First-principles data

| Formula | Symmetry | Theory | Heat of formation [eV per atom] |
|---|---|---|---|
| MnFeCl6 | C2/m, monoclinic | r2SCAN+U+rVV10 | -1.1 |
| BaPdZrSe3 | P21/m | r2SCAN+rVV10 | -1.6 |
| K5AmTaP4 | Cc, monoclinic | r2SCAN+rVV10 | -0.7 |
| NbSe2IBr | P-1, triclinic | r2SCAN+rVV10 | -0.8 |
| C8H10CuN8O6 | P-1, triclinic | r2SCAN+rVV10 | -0.2 |
| La2NiAl6Si4 | R-3m, rhombohedral | r2SCAN meta-GGA | -0.5 |
| Nb3VB7 | Cmcm, orthorhombic | r2SCAN meta-GGA | -0.8 |
| Ru4InSb12 | Im-3, cubic | r2SCAN meta-GGA | -0.2 |